Calculated properties

quartz-type GeO$_2$, complex formed by an O vacancy defect and an O vacancy defect (Vac$_{\mathrm{O}}$–Vac$_{\mathrm{O}}$), charge 0, atom: Ge with 3 O at 1.77 Å and 1 Ge at 2.49 Å, 1.5 Å from the defect
functional: PBEsol ΔSCF on r2SCAN geometries
remark: such values missed their lab check
Ge 2p core-level shift relative to the perfect crystal: -0.28 eV